We ran TM on V2Mo2S4Te3Se (Pm) (remark: doubtful: it includes the strain energy of another functional's geometry) and found that its energy of mixing from VMoS2Te2 and VMoS2Se2 in the R3m structure is 3.336 meV/atom.